Calculated properties

B3LYP-D4/C-PCM run on first intermediate along the pathway for aqueous Al–P cleavage by HF in AlP modeled as the Al(OH)2(H2O)-PH2 cluster, 3 further explicit waters, etchant at 1 mol/L, a path on which the metal first binds the new group; at this point: with the bond whole and a new group other than water on the metal finished: Al-P bond distance (bond to the leaving group) = 2.352 Å, Al-F bond length (entering group) = 1.724 Å, ∠(new ligand–central atom–leaving group) = 115 deg